Simulation summary

Task: estimate the PET-OMAD-S (machine-learned potential) result for RuBa$_{2}$H$_{6}$ (Fm$\bar{3}$m).
Answer: enthalpy of formation -0.58 eV per atom

Q: What does DFT-r2SCAN give for R-Nb$_{2}$O$_{5}$ (-2% uniaxial strain along [001])?
A: The energy relative to the unstrained structure is 4.089 meV/atom and the tension-positive uniaxial stress is -4.922 GPa.

Task: estimate the GLLB-SC result for low-cristobalite AlPO$_{4}$.
Answer: calculated smallest direct gap 10.12 eV

Q: What does DFT-HSE06 give for W$_{2}$InCsO$_{8}$ (P$\bar{3}$m1)?
A: The V/N is 21.0 A^3/atom.

Task: estimate the DFT-PBEsol result for InGaAlAs3 (P3m1).
Answer: elastic-constant Debye temperature T$_{D}$ 304.3 K

Q: What does RPA@r²SCAN give for ordered W$_{0.5}$Mo$_{0.5}$ (Fd$\bar{3}$m)?
A: The energy per atom referenced to the Cmmm structure is 8.94 meV/atom.

Q: What does DFT (LDA) give for AlInS$_{3}$ (Cc)?
A: The enthalpy of formation is -0.93 eV per atom.

Task: estimate the optPBE-vdW result for In$_{3}$AgAs$_{2}$S$_{2}$ (P$\bar{4}$m2).
Answer: frequency of the lowest Γ-point optical mode (negative values denote imaginary frequencies) 32.68 cm^-1

Task: estimate the DFT-PBEsol result for HgCu$_{2}$I$_{4}$ (P$\bar{4}$2m).
Answer: directionally averaged hole effective mass (harmonic mean) 0.368 mₑ, VRH shear modulus G 10.15 GPa, Young's modulus (Voigt–Reuss–Hill average) 26.55 GPa, C$_{11}$ 32.86 GPa and C$_{12}$ 21.18 GPa

Q: What does DFT-r2SCAN give for ordered SnS$_{0.25}$Se$_{1.75}$ (P3m1) (on the lattice of Pt4SSe7)?
A: The DOS within ~0.4 eV of E$_{F}$ is 0.098 states/eV per atom.

Task: estimate the DFT-PBEsol result for Zn$_{2}$CuBa (R3m).
Answer: C$_{13}$ 20.61 GPa, C$_{33}$ 70.74 GPa, C$_{44}$ 5.33 GPa, Drude plasma energy ħω_p averaged over directions 5.075 eV, ab-plane unscreened plasma frequency 5.769 eV and free-carrier plasma energy in the c direction 3.275 eV

Q: What does DFT-r2SCAN give for Ca$_{2}$BaPAs (P4mm)?
A: The cell length a is 5.023 Å, the lattice constant c is 7.193 Å, the ρ$_{calc}$ is 2.959 g/cc, the ⟨d$_{NN}$⟩ is 2.864 Å and the average nearest-neighbor distance around As (CN = 4) is 3.048 Å.